## Mg2Pb2SSe3 (P3m1), cell parameters taken from Mg2Hg2SSe3
PET-OMAD-S (machine-learned potential) results
lowest optical phonon at the zone centre (negative if imaginary): -39.84 cm⁻¹

## Ga4AlPAs4 (R3m)
GGA-PBEsol results
lowest optical phonon at the zone centre (negative if imaginary): 45.05 cm⁻¹

## Hf3TiP4 (P3m1), under an applied pressure of 2.5 GPa
GGA-PBEsol results
lowest optical phonon at the zone centre (negative if imaginary): 92.80 cm⁻¹

## Ca2LaInN (P4/mmm)
HSE results
lowest optical phonon at the zone centre (negative if imaginary): 46.25 cm⁻¹

## BaTeSe2 (P4mm), -2% biaxial strain in the (001) plane
GGA-PBEsol results
lowest optical phonon at the zone centre (negative if imaginary): 35.58 cm⁻¹

## In3Ga2Al2N7 (I-4m2)
GGA-PBEsol results
lowest optical phonon at the zone centre (negative if imaginary): 71.33 cm⁻¹

## Sr2TlTaO6 (C2/m)
GGA-PBEsol results
lowest optical phonon at the zone centre (negative if imaginary): 60.64 cm⁻¹
mean electronic relative permittivity: 5.227
long-wavelength refractive index (mean over directions): 2.286

## Ti2CN4 (P-3m1)
r²SCAN results
lowest optical phonon at the zone centre (negative if imaginary): 171.1 cm⁻¹

## CdHg3SSeTe2 (Cm)
PET-MAD-S 1.6 (machine-learned potential) results
lowest optical phonon at the zone centre (negative if imaginary): 22.19 cm⁻¹

## YNiZnSi2 (I-4m2)
MACE-MPA-0 (machine-learned potential) results
lowest optical phonon at the zone centre (negative if imaginary): 87.17 cm⁻¹

## Sn4Se3Te (R-3m), -0.75% biaxial strain in the (0001) plane
r²SCAN results
lowest optical phonon at the zone centre (negative if imaginary): -49.93 cm⁻¹

## YScCu2 (Fm-3m)
GGA-PBEsol results
lowest optical phonon at the zone centre (negative if imaginary): 75.74 cm⁻¹

## wurtzite beryllium monoxide, +4.5% [1-100]/[11-20] shear strain
PBEsol+D3(BJ) results
lowest optical phonon at the zone centre (negative if imaginary): 318.0 cm⁻¹
mean electronic relative permittivity: 3.129
long-wavelength refractive index (mean over directions): 1.769
measured: unstrained BeO (P63mc): electronic permittivity 3 (optical dielectric constant), refractive index 1.71 (average index)

## MgO (magnesium monoxide) (P3m1)
rigid-ion Morse (force field) results
lowest optical phonon at the zone centre (negative if imaginary): 69.59 cm⁻¹

## Sc2InYN4 (P2/m)
N12 results
lowest optical phonon at the zone centre (negative if imaginary): 108.2 cm⁻¹

## SnGe3C2 (Cm), at 4 GPa
GGA-PBEsol results
lowest optical phonon at the zone centre (negative if imaginary): 68.86 cm⁻¹